Calculated properties

Calculations on an O atom (bonded to 4 Zn; 3.46 Å from the defect) at an O vacancy holding one H (charge -1; as H on metal; the missing O was bonded to 2 In and 1 Zn; nearest metals In at 1.8 Å, In at 1.9 Å, Zn at 2.2 Å, Ga at 3.3 Å and Zn at 3.5 Å) in amorphous InGaZnO4 (cooled at 3 K/ps) with LAK on r2SCAN geometries (remark: such values missed their lab check; a learned potential made the glass; it may ionize in a larger cell; metals trap two of the electrons, and in HSE06 such forms are almost never as stable as charge +1) yield a ¹⁷O NMR quadrupolar coupling parameter C_Q of -1.42 MHz.

With HSE06 on r2SCAN geometries, we obtain for an O atom (bonded to 3 In and 1 Ga; 3.58 Å from the defect) at interstitial H (charge +1; as a hydroxyl; nearest metals Ga at 2.2 Å, Ga at 2.5 Å, In at 2.7 Å, In at 2.8 Å and Ga at 2.8 Å) in amorphous ternary oxide containing indium and gallium in a mole ratio of 2 to 1 (remark: such values missed their lab check; a learned potential made the glass) a ¹⁷O NMR quadrupolar coupling parameter C_Q of -3.76 MHz.

With r2SCAN ΔSCF on r2SCAN+rVV10 geometries, we obtain for a surface Al atom (bonded to 6 Al, and to F of the adsorbate; 0.4 Å above the adsorbate-free surface's top heavy atom; one of 2 alike) beside reacted MoF6 (split into F4Mo (on Al) and 2 × F (on Al)) on bare Al(111) (coverage 0.91 per nm²) (remark: its lab check passed, but had no case like this; other products may be lower) an Al 2p3/2 core-level binding energy (CLBE, Fermi-level reference, aligned to one measured peak) of 73.28 eV, an Al 2p3/2 core-level shift with respect to the substrate line of 0.63 eV, an Al 2p3/2 BE shift from the substrate line (initial-state part only) of 0.52 eV and a final-state contribution to the Al 2p3/2 core-level shift relative to the substrate peak of 0.11 eV.

With r2SCAN+rVV10, we obtain for one N2 molecule in amorphous-phase La2Si2O7 (at one cell's bottleneck, in a ring of 2 La, 3 Si and 5 O atoms, centred 0.7 Å from the nearest atom of the undisturbed glass, closest contact N to O 2.47 Å) (remark: not checked against measurements; a learned potential made the glass; bonds of the glass change; a lower site may be missing) an energy barrier for diffusion along the easiest path through the glass (highest point minus lowest-energy site) of 2.28 eV.

Calculations on an H atom (neighbours Ga at 1.62 Å (which has 3 O), Zn at 1.88 Å (3 O); nearest O at 2.55 and 2.72 Å) at an O vacancy holding one H (charge 0; as H on metal; the missing O was bonded to 2 Ga and 1 Zn; nearest metals Ga at 1.7 Å, Ga at 1.9 Å, Zn at 2.0 Å, Zn at 3.1 Å and Ga at 3.3 Å) in amorphous Ga-Zn oxide (Ga:Zn = 2:1) with HSE06 on r2SCAN geometries (remark: a learned potential made the glass; it may ionize in a larger cell; this form is never the stable one in HSE06) yield a l = 0 component of the spin population in the atom's PAW augmentation sphere of 0.023 electrons.

Calculations on the reaction H* → H(g) (desorption of a radical) at a surface In atom on otherwise unpassivated InSb(110) surface (an adjacent Sb free of adsorbates, cell area 1.80 nm²) with r2SCAN+rVV10 (remark: not checked against measurements) yield an E_des of 1.54 eV.

Calculations on Au/Cu(110) (single adatom) with transition-state theory on PBEsol with r2SCAN+rVV10's prefactor (remark: the same calculation in r2SCAN+rVV10 missed its lab check on barriers; the prefactor is assumed, and may be tenfold off) yield an atomic exchange rate per path, adatom with surface atom, at 25 °C of 740000 s⁻¹, an atomic exchange rate per path, adatom with surface atom, at 100 °C of 1.4e+07 s⁻¹, an atomic exchange rate per path, adatom with surface atom, at 250 °C of 3.8e+08 s⁻¹ and an atomic exchange rate per path, adatom with surface atom, at 400 °C of 2.4e+09 s⁻¹.

Calculations on an O atom (bonded to 3 In; 3.19 Å from the defect) at interstitial H (charge -1; as H on metal; nearest metals In at 1.9 Å, In at 2.0 Å, In at 2.9 Å, In at 3.1 Å and In at 3.3 Å) in amorphous ternary oxide containing indium and zinc in a mole ratio of 5 to 1 with r²SCAN (remark: such values missed their lab check; a learned potential made the glass; usually not the lowest form at this charge; includes a lasting rearrangement of the glass) yield a ¹⁷O NMR quadrupolar coupling parameter C_Q of 5.15 MHz and a η (EFG) of 0.39.

With r2SCAN-D4/SMD//B3LYP-D4, we obtain for rupture of the Hf-O bond in Hf(OH)3-OZr(OH)3, a doped or mixed HfO2 cluster model, by HF (aq) (pathway other than the lowest located, new ligand first coordinates at the metal center, 3 additional waters treated explicitly, 1 molar etchant) (remark: this method missed its lab check; the metal has fewer neighbors than in many solids, so may react far more easily than its film; the metal may hold too few waters; ωB97M-V's barriers on metals are below measured ones; forms with a further bridge, which can be much lower, were left out) a free energy of activation ΔG_act (25 °C, max. rise from reactants or any prior minimum) of 45.5 kJ mol⁻¹.

With HSE06, we obtain for Ga on In's site next to a vacancy of In in bixbyite In2O3 in Ia-3 (in its lowest form at each charge) (remark: not checked against measurements) a relaxation volume in charge state 0 of -5.4 Å^3.

With r2SCAN+rVV10, we obtain for the reaction Ge-Se + NH3 → Ge-NH2 + H-Se of one molecule with one Ge-Se bond in amorphous-phase GeSe2 (activated complex for one scissile bond (2.4 Å, chosen for a low TS), attacked Ge center bound to 4 Se, leaving-group Se to 2 Ge at 79° to the scissile bond) (remark: a learned potential made the glass; a higher saddle may lie on the way) an imaginary frequency ωi of the unstable mode in an otherwise rigid glass of 240 cm^-1, a distance between the attacked Ge and the leaving Se of 4.28 angstrom, a separation between the Ge under attack and the incoming molecule's N of 1.84 angstrom, a distance of the transferred hydrogen atom from the molecule's nitrogen atom of 2.30 angstrom and a Se(leaving)–H(transferred) distance of 1.48 angstrom.

With HSE06 on r2SCAN geometries, we obtain for an H atom (neighbours Ga at 1.60 Å (which has 3 O); nearest O at 2.67 and 2.68 Å) at an O vacancy holding one H (charge 0; as H on metal; the missing O was bonded to 1 In and 2 Ga; nearest metals Ga at 2.0 Å, Ga at 2.3 Å, In at 2.4 Å, In at 2.7 Å and In at 3.5 Å) in amorphous ternary oxide containing indium and gallium in a mole ratio of 1 to 1 (remark: a learned potential made the glass; this form is never the stable one in HSE06) a l = 0 component of the spin population in the atom's PAW augmentation sphere of 0.012 electrons.

With HSE06 on r2SCAN geometries, we obtain for an O atom (bonded to 3 Ga; 2.35 Å from the defect) at interstitial H (charge -1; as a hydroxyl; nearest metals Ga at 2.6 Å, Ga at 2.7 Å, Ga at 2.8 Å, Ga at 2.9 Å and Ga at 3.0 Å) in amorphous ternary oxide containing indium and gallium in a mole ratio of 1 to 5 (remark: such values missed their lab check; a learned potential made the glass; metals trap two of the electrons, and in HSE06 such forms are almost never as stable as charge +1; includes a lasting rearrangement of the glass) a ¹⁷O NMR quadrupolar coupling parameter C_Q of 4.00 MHz.

With PBEsol ΔSCF on HSE06 geometries, we obtain for an O atom (bonded to 2 Ge at 1.69 to 1.88 Å with an angle of 122°; 1.9 Å from the defect's centre; 5.3 Å into the amorphous GeO2 from the interface) at a Ge dangling bond (backed by three O) (charge -1; 3.4 Å into the amorphous GeO2 from the interface) in a stack of GeO2 on Ge(001) (remark: atoms' shifts narrowly missed their lab check; one small model of the interface) a ΔEB(O 1s) relative to the same atom in the defect-free system of -1.79 eV, an O 1s chemical shift due to initial-state effects, relative to the same atom in the defect-free system of -1.38 eV and a final-state (screening) contribution to the O 1s binding energy shift relative to the same atom in the defect-free structure of -0.41 eV.

Calculations on the etch step (*Ge)3GeF + HCl(g) → (*Ge)2GeClF + *GeH (HCl breaking the Ge-Ge back bond) on Ge(111), with one F on each top Ge atom (1.25 nm² cell) with transition-state theory on RPBE//r2SCAN+rVV10 (remark: r2SCAN+rVV10 missed its lab check on barriers) yield a log10 of the reaction rate per free site (s⁻¹) from the gas at 1 Torr and 25 °C of -29.7, a log10 of the reaction rate per free site (s⁻¹) from the gas at 1 Torr and 250 °C of -15.8 and a log10 of the reaction rate per free site (s⁻¹) from the gas at 1 Torr and 600 °C of -8.3.

With r2SCAN+rVV10, we obtain for WS2 in P63/mmc (2H polytype, in shear on (0001) along [1-100], other stresses relaxed) a true stress in shear at 1.4% strain of 0.22 GPa, a true stress in shear at 2.4% strain of 0.38 GPa, a true stress in shear at 3% strain of 0.44 GPa, a true stress in shear at 3.5% strain of 0.51 GPa, a true stress in shear at 4.4% strain of 0.56 GPa and a true stress in shear at 5.2% strain of 0.60 GPa.

Calculations on the reaction H2* + Cl* → HCl* + H* on Si-terminated MnP-type RhSi(011) (axes b < a < c) precovered with 8.8 Cl per nm² (periodic surface cell of 1.58 square nanometres) with harmonic transition-state theory on RPBE//rev-vdW-DF2 yield a base-10 logarithm of the per-site forward rate constant in s⁻¹ at 200 °C and unit coverages of 7.2, a base-10 logarithm of the per-site forward rate constant in s⁻¹ at 300 °C and unit coverages of 8.2, a base-10 logarithm of the per-site forward rate constant in s⁻¹ at 400 °C and unit coverages of 8.9 and a log10 of the reverse rate constant in s⁻¹ at 300 °C, per site at unit coverages of 7.3.

With r2SCAN+rVV10, we obtain for a Si dangling bond (backed by three Si, a centre of the Pb family) near the interface of (001) silicon with a SiO2 overlayer (0.9 Å into the Si from interface 1, total charge 0, reaction: Si• + H2 → Si-H + H) (remark: one path at one site in one model; the released atom ends up bonded, not free; the products have a lower arrangement; the same calculation in HSE06 missed its lab check) an energy of the transition state relative to the final state of 0.34 eV and an EFS − EIS of 0.15 eV.

With rev-vdW-DF2, we obtain for Ta_Mo defect 4.6 Å beneath the Si-terminated hexagonal MoSi2(10-11) surface a d_min(Ta–Mo) of 3.15 angstrom.

With transition-state theory on RPBE//r2SCAN+rVV10, we obtain for the reaction NH2* → NH* + H* (decomposition of an adsorbed fragment; the group's H moves to a surface Si atom that is two bonds from its site, and its N atom bonds to a surface Si atom that is bonded to its site) at the two atoms of one dimer (Si-NH2 and Si-H) on (001)-(2×1) surface of Si, clean away from the reaction site (2.36 nm² simulation cell) (remark: r2SCAN+rVV10 missed its lab check on barriers; a spin crossing wasn't calculated; its electronic state is in doubt) a common logarithm of the reaction rate constant over the barrier (s⁻¹) at T = 400 °C of -1.3, a common logarithm of the reaction rate constant over the barrier (s⁻¹) at T = 600 °C of 1.9, a common logarithm of the reaction rate constant over the barrier (s⁻¹) at T = 800 °C of 3.9 and a common logarithm of the reaction rate constant over the barrier (s⁻¹) at T = 1000 °C of 5.3.

Calculations on CH3OH* dissociation to CH3O* and H* on Ir(111) with 1.9 preadsorbed methylcyclopentadienyl groups per nm² (periodic surface cell of 1.61 square nanometres) with RPBE//rev-vdW-DF2 yield an activation energy from the adsorbed reactant of 1.00 eV and a reverse activation barrier from the separately adsorbed products of 0.38 eV.

Calculations on the protolytic elimination of HF from Ru(NH2)F4 + NH3 to form Ru(NH2)2F3 in the gas phase with CCSD(T)//ωB97X-D3(BJ) (remark: the same calculation in ωB97M-V missed its lab check on activation energies; its basis overbinds saddles with such heavy atoms, so the barrier is probably too low) yield a H(TS) − H(separated reactants) at 298 K on the doublet (S = 1/2) surface of -47.1 kJ mol⁻¹.

Calculations on an In atom (bonded to 5 O; 3.01 Å from the defect) at interstitial H (charge -1; as H on metal; nearest metals In at 1.9 Å, Zn at 2.0 Å, In at 2.2 Å, In at 3.0 Å and In at 3.4 Å) in amorphous In-Zn oxide (In:Zn = 1:1) with r²SCAN (remark: such values missed their lab check, which had only other elements; a learned potential made the glass; usually not the lowest form at this charge; includes a lasting rearrangement of the glass; the sign means little, as η is near 1) yield an indium-115 quadrupolar coupling C_Q of -111 MHz and a η (EFG) of 0.99.

With r2SCAN+rVV10 with PBEsol's Born charges and ε∞, we obtain for the perovskite modification of KTaO3 (coherent (111) film at -2% biaxial strain, one R-3m domain, pseudocubic axes a, b, c from shortest to longest, 0 K, strain held constant) (remark: this method missed its lab check; the soft mode is very sensitive to the pseudopotentials) an average static permittivity ⟨εs⟩ of 110, a static dielectric constant perpendicular to the film of 139, a static dielectric constant along a of 110, a total (electronic + ionic) dielectric constant along b of 110 and a c-axis static κ of 110.